CaGeN (P4/nmm) by PBEsol -> density of states within about 0.2 eV of the Fermi level 0.172 states/eV per atom
V7Ge (Pm-3) by LDA -> density of states within about 0.2 eV of the Fermi level 0.938 states/eV per atom
WAu6Sn (P4/mmm) by rMGGAC -> density of states within about 0.2 eV of the Fermi level 0.475 states/eV per atom
SrPdCuGe2 (I-4m2) by HSE06 -> density of states within about 0.2 eV of the Fermi level 0.359 states/eV per atom, shear modulus (Hill average) 37.17 GPa, Young's modulus (Hill average) 96.74 GPa, elastic constant C11 144.6 GPa, elastic constant C12 30.52 GPa, elastic constant C13 64.33 GPa
Nb8Ag (I4/mmm), +0.5% biaxial strain in the (001) plane by MVS -> density of states within about 0.2 eV of the Fermi level 0.940 states/eV per atom
Hf5Cd (P4/mmm), +1% uniaxial strain along [100] by r2SCAN+SOC -> density of states within about 0.2 eV of the Fermi level 1.100 states/eV per atom, energy relative to the unstrained cell 0.763 meV/atom, uniaxial stress, positive in tension 1.063 GPa
SrCu2P (I-4m2) by LDA -> density of states within about 0.2 eV of the Fermi level 0.497 states/eV per atom, mean Fermi velocity 3.862 10⁵ m/s
Ga4BP4Sb (R3m) by rev-vdW-DF2 -> density of states within about 0.2 eV of the Fermi level 0.107 states/eV per atom